Computed values

optB88-vdW//rev-vdW-DF2 gives the reaction AlH2(Me-amd)* → AlH(Me-amd)* + H* on Al/Sc-terminated Al3Sc(111) (Me-amd: N,N'-dimethylacetamidinate) (remark: this method puts whole depositions too far uphill) a reaction energy for separately adsorbed reactants and products of -0.68 eV.
optB88-vdW//r2SCAN+rVV10 gives the reaction O-H* + Hf(NEtMe)4 → O-Hf(NEtMe)3* + HNEtMe (with further changes of bonds; Hf(NEtMe)4 = tetrakis(ethylmethylamido)hafnium) on a-SiO2 (4.1 OH/nm²) (1.45 nm² surface unit cell) (remark: not checked against measurements; one patch of a glass that a learned potential made; other bonds change too; the slab has a lower form) an energy change of reaction from isolated reactants to adsorbed products of -3.72 eV, a ΔE_rxn (separated reactants → separated products) of -2.23 eV and an energy required to desorb the gaseous product of 1.49 eV.
r2SCAN+rVV10//rev-vdW-DF2 predicts that the reaction SiI2OC(CH3)(CHC(CH3)(O))* → acac* + SiI2* on Ru/Si-terminated CsCl-type RuSi(110) (acac: acetylacetonate) (remark: not checked against measurements) has a reaction energy for separately adsorbed reactants and products of 1.01 eV.
rev-vdW-DF2//r2SCAN+rVV10 gives the reaction [C2H5O]* + Hf(NEtMe)4 → NEtMe* + [C2H5O]Hf(NEtMe)3 (Hf(NEtMe)4 = tetrakis(ethylmethylamido)hafnium) at a full inhibitor layer of ethanol (bound by EtOH → C2H5O* + ½ H2; 5.7 per nm²), less one molecule per cell, on bare ruthenium(0001) (1.57 nm² surface unit cell) (remark: not checked against measurements; the separated products may be too high) a ΔE_rxn (separated reactants → separated products) of 0.68 eV.
RPBE//rev-vdW-DF2 predicts that WO2Cl(a) → WO2(a) + Cl(a) on the W(110) facet (remark: this method puts whole depositions too far uphill) has a reaction energy for separately adsorbed reactants and products of -0.43 eV.
ωB97M-V//r2SCAN+rVV10 gives the reaction [CHO2]* + Mo(CO)6 → [CHO2]Mo(CO)5* + CO at a full inhibitor layer of HCOOH (bound by HCOOH + OH* → CHO2* + H2O; 4.5 per nm²), less one molecule per cell, on a-Al2O3 (7.2 OH/nm²) (1.11 nm² surface unit cell) (remark: not checked against measurements; one patch of a glass that a learned potential made; the slab has a lower form) an energy change of reaction from isolated reactants to adsorbed products of 0.00 eV and a ΔE_rxn (separated reactants → separated products) of 0.02 eV.
rev-vdW-DF2 gives BH2(a) → BH(a) + H(a) on the Mo(321) facet (remark: not checked against measurements) a reaction energy for separately adsorbed reactants and products of -0.11 eV.
r2SCAN+rVV10//rev-vdW-DF2 predicts that the reaction Rh(CH2CHCH2)* → Rh(CH2CHCH)* + H* on Rh(211) (remark: this method puts whole depositions too far uphill; the slab's lower magnetic state isn't used) has a reaction energy for separately adsorbed reactants and products of -0.09 eV.
HSE06-D3(BJ)//r2SCAN+rVV10 predicts that the etch step (*N)2SiF2 + CH3F(g) → (*N)SiF3 + *N(CH3) (CH3F breaking the Si-N back bond; once the site has reacted with 1 HF) on amorphous Si3N4 surface bearing 4.3 fluorine atoms and 4.3 NH groups per square nanometer (Si center, neighbors before reaction F (1.58 Å), F (1.58 Å), N (1.72 Å) and N (1.74 Å), scission of the 1.72 Å bond, 1.16 nm² cell) (remark: not checked against measurements; its edge-sharing tetrahedra may be unusually reactive; one patch of a glass that a learned potential made; one site of one small amorphous model; the surface is metastable, as it has a lower form) has a reaction energy from separated reactants to product of -0.96 eV.
RPBE//rev-vdW-DF2 predicts that the dissociation step *RhCl(PF3) → *RhCl + *PF3 on the (110) facet of RhAl terminated by both Al and Rh (remark: this method puts whole depositions too far uphill) has a reaction energy for separately adsorbed reactants and products of 0.27 eV.
r2SCAN on r2SCAN+rVV10 geometries predicts that the reaction Si-H + HF → Si-F + H2 of one molecule with one Si-H bond in hydrogenated a-SiC containing 42 atom % H (Si40C44H60 supercell) (attack at Si bearing 2 H and 2 C, leaving H attached to 1 Si, one 1.49 Å bond chosen as representative) (remark: the same calculation in r2SCAN+rVV10 missed its lab check on reaction energies; the glass is a bond-switching model) has an E(reacted glass) + E(gas-phase by-product) − E(pristine glass) − E(gas-phase reactant) of -1.28 eV.
r2SCAN+rVV10 predicts that the reaction Si-O + H2O → Si-OH + H-O of one molecule with one Si-O bond in CaMgSi2O6 with an amorphous structure (for cleavage of one typical Si–O bond of length 1.62 Å, Si center bound to 4 O, departing O bound to 1 Si and 2 Ca, angles at O of 94° and 108° to the bond) (remark: this method missed its lab check on reaction energies; a learned potential made the glass; other bonds change too; the search is unsure in glasses with a metal) has a Δ_rE relative to the infinitely separated molecule and glass, negative if exoergic of -0.19 eV.
r2SCAN+rVV10//rev-vdW-DF2 gives the reaction Co(tmeda)Cl* → CoCl* + tmeda* on Co/Si-terminated CoSi(100) precovered with 15.4 Si per nm² (1.56 nm² cell, tmeda: tetramethylethylenediamine) (remark: this method puts whole depositions too far uphill; the surface itself rearranges; an adsorbed state may be short-lived; the layer rearranges into a higher form than its reference, and a lower one may exist; the layer is metastable; the slab's lower magnetic state isn't used) a reaction energy for separately adsorbed reactants and products of 0.23 eV.
RPBE//rev-vdW-DF2 predicts that the reaction SiH* → H* + Si* on Sc/Si-terminated ScSi(010) (axes c < a < b) (remark: not checked against measurements; the program warned about an electronic state) has a reaction energy for separately adsorbed reactants and products of -0.25 eV.
optB88-vdW//rev-vdW-DF2 predicts that adsorbed PO splitting into O* and P* on Si-terminated MnP-type RhSi(011) (cell axes ordered b < a < c) (remark: not checked against measurements) has a reaction energy for separately adsorbed reactants and products of 0.81 eV.
rev-vdW-DF2//r2SCAN+rVV10 predicts that the etch step *CuF + *F → CuF2(g) (the Cu is an adatom, and takes F from the terrace) on Cu(100) + 3.9 F nm⁻² (terrace) (surface unit cell of 1.01 nm²) (remark: not checked against measurements) has a reaction energy with the adsorbed products as the final state of -0.25 eV.